Q: What does PBEsol give for barium lanthanum oxide (BaLa$_{2}$O$_{2}$) in I4/mmm?
A: The DOS near E$_{F}$ (about ±0.2 eV) is 1.100 states/eV per atom.

Task: estimate the HSE06 result for intermetallic TiCr$_{5}$Al$_{2}$ in P$\bar{4}$m2 (keeping the TiCr$_{5}$Ga$_{2}$ lattice).
Answer: DOS near E$_{F}$ (about ±0.2 eV) 0.362 states/eV per atom

Q: What does LDA give for rutile nickel dioxide?
A: The DOS near E$_{F}$ (about ±0.2 eV) is 0.976 states/eV per atom, the spin polarization near the Fermi level is -36.09 % and the maximum local spin moment is 0.220 Bohr magnetons.

Task: estimate the HSE06 result for intermetallic Mg$_{4}$PtRh in Cmmm.
Answer: DOS near E$_{F}$ (about ±0.2 eV) 0.172 states/eV per atom

Task: estimate the LDA result for intermetallic Ti$_{2}$CoCu in I4/mmm.
Answer: DOS near E$_{F}$ (about ±0.2 eV) 1.217 states/eV per atom and maximum local spin moment 0.000 Bohr magnetons

Q: What does r2SCAN give for intermetallic ZnY$_{2}$Pd$_{3}$ in P4/mmm (+2% biaxial strain in (001), no Poisson relaxation) (remark: doubtful: the k-mesh, or the interpolation on it, may be too coarse)?
A: The DOS near E$_{F}$ (about ±0.2 eV) is 0.470 states/eV per atom, the strain energy is 10.48 meV per atom and the mean in-plane normal stress in the tension-positive convention is 4.280 GPa.

Task: estimate the LDA (VWN) result for rhodium lithium gallium germanide (Rh$_{4}$LiGaGe$_{2}$) in P4/mmm (keeping the Co$_{4}$LiGaGe$_{2}$ lattice).
Answer: DOS near E$_{F}$ (about ±0.2 eV) 0.331 states/eV per atom

Task: estimate the r2SCAN result for intermetallic MgSc$_{2}$Fe in P4/mmm.
Answer: DOS near E$_{F}$ (about ±0.2 eV) 0.328 states/eV per atom